[LAK on r2SCAN geometries] InGaZnO4 (amorphous, quench rate = 270 K/ps), O atom (bonded to 1 In and 3 Zn at 1.92 to 2.12 Å), sample 3, generated by quenching, no defect introduced (remark: such values missed their lab check; a learned potential made the glass): quadrupole coupling C_Q of ¹⁷O = 2.27 MHz